| Compound | Symmetry | Case | Theory | Remark | Defect formation energy [eV] |
|---|---|---|---|---|---|
| CaAg₂AlS₄ | I-42m | neutral V_Ag, 32-atom cell, from the pure elements | r²SCAN | - | 0.76 |
| ScHfSb | P4/nmm | neutral Arᵢ, 24-atom cell, from the pure elements | PET-OMat-S (machine-learned potential) | - | 3.69 |
| InAl2As2Sb | P3m1 | neutral Sb vacancy (next to 1 Al and 3 In), 48-atom cell, from the pure elements | r²SCAN | - | 1.03 |
| Sr₃Mg₉Zn₂ | Immm | neutral Mg_Zn, 42-atom cell, from the pure elements | r²SCAN+D3(BJ)+SOC | doubtful: it includes the strain energy of another functional's geometry | 0.21 |
| ordered Hf₀.₂₅Zr₀.₅Ti₀.₂₅N | I-4m2 | neutral V_N (next to 1 Hf, 2 Ti and 3 Zr), 32-atom cell, from the pure elements | PET-OMat-S (machine-learned potential) | - | 3.04 |
| ordered Sn₀.₀₆₂₅Ge₀.₉₃₇₅ | Amm2 | neutral V_Ge (site 7 of 11), 32-atom cell, Sn-rich | GGA-PBEsol | doubtful | 1.41 |
| YRuAl₁₁ | P-1 | neutral V_Al (next to 9 Al, 1 Ru and 2 Y), 26-atom cell, from the pure elements | r²SCAN+SOC | doubtful: it includes the strain energy of another functional's geometry | 0.60 |
| Mg₂CuTeO₆ | P1 | neutral V_Mg (5-fold site), 30-atom cell, from the pure elements | r²SCAN | doubtful | 8.51 |
| Sc6RuBi2 | P-62m | neutral Ru-on-Bi antisite, 27-atom cell, from the pure elements | r²SCAN | - | 1.33 |
| Ga₆AlBAs₈ | Pm | neutral Hᵢ, 32-atom cell, from the pure elements | DFT-LDA | doubtful: it includes the strain energy of another functional's geometry | -0.04 |
| Fe4Rh4Ni5 | P-1 | neutral Ni vacancy (next to 5 Fe, 4 Ni and 3 Rh), 26-atom cell, from the pure elements | MACE-MPA-0 (machine-learned potential) | - | 1.64 |
| ordered ZnS₀.₃₇₅Se₀.₂₅Te₀.₃₇₅ | Pm | neutral V_Te (site 3 of 3), 32-atom cell, from the pure elements | HSE | doubtful: it includes the strain energy of another functional's geometry | 2.74 |